DFT results

When FeGa(20-21) [P6/mmm, #191] is calculated with DFT (r2SCAN), the surface energy per unit area is 1.72 J/m2. When MgCu3(02-21) [R-3m, #166] is calculated with DFT (r2SCAN), the surface energy per unit area is 1.39 J/m2. We ran DFT (r2SCAN) on the (011) surface of Sc2Os [Pnma] and found that its surface energy per unit area is 1.47 J/m2. When the (12-32) surface of Ga5Al3SiO14 [R3] is calculated with DFT (r2SCAN), the surface energy per unit area is 1.56 J/m2. When the (110) surface of Ca3Cu4Zn4 [I-43m] is calculated with DFT (r2SCAN), the surface energy per unit area is 1.06 J/m2. When the (11-20) surface of InSCl [R3m] is calculated with r²SCAN+rVV10, the surface energy per unit area is 0.48 J/m2. We ran r²SCAN+rVV10 on the (001) surface of Cs12Ag5BiCuTa5Te24 [F222] and found that its surface energy per unit area is 0.17 J/m2. When Y3Ge8(107) [Immm, #71] is calculated with DFT (r2SCAN), the surface energy per unit area is 0.82 J/m2. When Ba4Sb2Te(100) [Cc, #9] is calculated with r²SCAN+rVV10 (remark: may be polar), the surface energy per unit area is 0.69 J/m2. When the (10-10) surface of LaSiBO5 [P31] is calculated with DFT (r2SCAN), the surface energy per unit area is 1.09 J/m2. When CdIn2GeP4(103) [I-42m, #121] is calculated with r²SCAN+rVV10, the surface energy per unit area is 0.90 J/m2. We ran DFT (r2SCAN) on Ta3IrAl2(30-31) [P6/mmm, #191] and found that its surface energy per unit area is 2.48 J/m2. When Hf3Ta2Si3N(20-21) [P63/mcm, #193] is calculated with DFT (r2SCAN), the surface energy per unit area is 2.62 J/m2. We ran DFT (PBEsol) on the (100) surface of LiZrNbN3 [Cmcm] and found that its surface energy per unit area is 1.27 J/m2. When the (001) surface of MgCdS2 [P-4m2] is calculated with DFT (r2SCAN), the surface energy per unit area is 0.69 J/m2. When La2MgO2Se2(104) [P42/nmc, #137] is calculated with r²SCAN+rVV10, the surface energy per unit area is 0.84 J/m2. We ran r²SCAN+rVV10 on RuTeSe(110) [P213, #198] and found that its surface energy per unit area is 1.44 J/m2. We ran r²SCAN+U on BeNiAl4O8(0001) [R-3m, #166] (remark: may be polar) and found that its surface energy per unit area is 2.20 J/m2. We ran DFT (r2SCAN) on Pd4AgHg3(001) [Cmmm, #65] and found that its surface energy per unit area is 1.18 J/m2. We ran r²SCAN+rVV10 on the (211) surface of In2SbP [I-42d] and found that its surface energy per unit area is 0.74 J/m2. We ran r²SCAN+rVV10 on CHP(11-20) [R3m, #160] and found that its surface energy per unit area is 1.06 J/m2. We ran DFT (r2SCAN) on K4SnO(111) [F-43m, #216] and found that its surface energy per unit area is 0.17 J/m2. We ran DFT (r2SCAN) on the (110) surface of LiCuZnSiS4 [I-4] and found that its surface energy per unit area is 0.69 J/m2. When the (001) surface of MgMoO4 [P-1] is calculated with DFT (r2SCAN), the surface energy per unit area is 0.50 J/m2.